Calculated properties

m-HfO<sub>2</sub>(-111)-supported Co_4 cluster (bare support), most favorable lying-down configuration; r2SCAN+rVV10; shortest Co-Co distance in the cluster 2.27 Å; shortest distance to a surface O atom 1.96 Å; Σq_Bader over the cluster atoms 0.50 e; Hirshfeld-partitioned net spin moment on the supported cluster 8.1 μB; E<sub>adh</sub>, frozen free-cluster reference (positive = bound) 5.26 eV